Formula & Case & Functional & Remark & Dissociation energy at 0 K [eV] \\
\hline
the gas-phase dissociation Ge(vinyl)2 → Ge(vinyl) + C2H3 & - & PBE0-D3(BJ)//ωB97X-D3(BJ) & not checked against measurements & 3.15 \\
gas-phase dissociation InMe2(PH3) → InMe(PH3) + CH3 & - & CCSD(T)//ωB97X-D3(BJ) & not checked against measurements & 1.13 \\
the gas-phase dissociation Si(iPr)F2 → Si(iPr)F + F & - & B2GP-PLYP-D3(BJ)//ωB97X-D3(BJ) & not checked against measurements & 5.25 \\
gas-phase dissociation Hf(MeCp)Me(OMe) → Hf(MeCp)Me + OCH3 & - & B2GP-PLYP-D3(BJ)//ωB97X-D3(BJ) & not checked against measurements & 5.39 \\
gas-phase bond fission of InBr$_2$I yielding InBr$_2$ + I & - & r²SCAN-D4//ωB97X-D3(BJ) & not checked against measurements & 2.53 \\
the gas-phase dissociation P(SiH3)3 → P(SiH3)2 + SiH3 & - & r²SCAN-D4//ωB97X-D3(BJ) & not checked against measurements & 2.93 \\
gas-phase dissociation Hdmae → (CH3)2NCHCH2OH + H & parent molecule: 2-dimethylaminoethanol & ωB97M-V//ωB97X-D3(BJ) & not checked against measurements & 3.85 \\
gas-phase dissociation EtCOMe → CH3CH2CO + CH3 & parent molecule: 2-butanone & r²SCAN-D4//ωB97X-D3(BJ) & not checked against measurements & 3.30 \\